First-principles data

formula  symmetry  case  functional  result
Br2 Cl1 H1 Rb4  P2/m, #10  -3% uniaxial strain along [001]  DFT-HSE06  longest center-to-vertex distance in the Cl coordination polyhedron 3.306 Å; mean ε_trans 0.931 %
Cl3 Te1  Cm, #8  at 6 GPa  HSE06+D3  longest center-to-vertex distance in the Cl coordination polyhedron 2.638 Å; relative change in volume ΔV/V_0 -26.71 %
Cl6 Pd1 S2  P-1, #2  -  HSE06+D3  longest center-to-vertex distance in the Cl coordination polyhedron 2.298 Å
Br1 Cl3 Cs1 O1 V1  P1, #1  +2% biaxial strain in the (100) plane  DFT-r2SCAN  longest center-to-vertex distance in the Cl coordination polyhedron 2.295 Å; perpendicular strain ε_⊥ along the (100) normal -2.098 %